Simulation summary

Q: What does r2SCAN+rVV10 give for C20H12FeN8Pt (space group P-1)?
A: The monolayer thickness t (top to bottom atomic plane) is 14.33 angstrom, the bulk interlayer spacing is 9.10 angstrom and the shortest interlayer contact is 2.61 angstrom.

Q: What does r2SCAN+rVV10 give for MgPtF6 (space group C2/m)?
A: The monolayer thickness t (top to bottom atomic plane) is 2.51 angstrom, the bulk interlayer spacing is 4.09 angstrom and the shortest interlayer contact is 2.84 angstrom.

Q: What does r2SCAN+rVV10 give for Nb2NiTe6 (space group C2/m)?
A: The monolayer thickness t (top to bottom atomic plane) is 4.09 angstrom, the bulk interlayer spacing is 6.79 angstrom and the shortest interlayer contact is 3.77 angstrom.

Q: What does r2SCAN+rVV10 give for C6H14Ge3N2O6 (space group P21212)?
A: The monolayer thickness t (top to bottom atomic plane) is 15.66 angstrom, the bulk interlayer spacing is 14.63 angstrom and the shortest interlayer contact is 2.28 angstrom.

Q: What does r2SCAN+rVV10 give for CuNi(CN)4 (space group Cmcm)?
A: The monolayer thickness t (top to bottom atomic plane) is 0 angstrom, the bulk interlayer spacing is 2.99 angstrom and the shortest interlayer contact is 3.00 angstrom.

Task: estimate the r2SCAN+rVV10 result for Y2CBr2 (space group R-3m).
Answer: monolayer thickness t (top to bottom atomic plane) 6.51 angstrom, layer strain upon isolation from the bulk 0.0 %, bulk interlayer spacing 9.70 angstrom and shortest interlayer contact 3.86 angstrom

Q: What does r2SCAN+rVV10 give for BiSbTe3 (space group R3m)?
A: The monolayer thickness t (top to bottom atomic plane) is 7.47 angstrom, the layer strain upon isolation from the bulk is -0.5 %, the bulk interlayer spacing is 10.42 angstrom and the shortest interlayer contact is 3.90 angstrom.

Q: What does r2SCAN+rVV10 give for ZrSe2S (space group P21/m)?
A: The monolayer thickness t (top to bottom atomic plane) is 6.06 angstrom, the bulk interlayer spacing is 9.28 angstrom and the shortest interlayer contact is 3.90 angstrom.